Formula, Space group, Theory, Remark, top zone-centre optical mode [cm-1]
Na3AlSiSe, "Ima2, orthorhombic", SevenNet-0+D3(BJ) (machine-learned potential), without LO-TO splitting, 380
WMo7, P2/m, PET-OMat-S (machine-learned potential), without LO-TO splitting, 254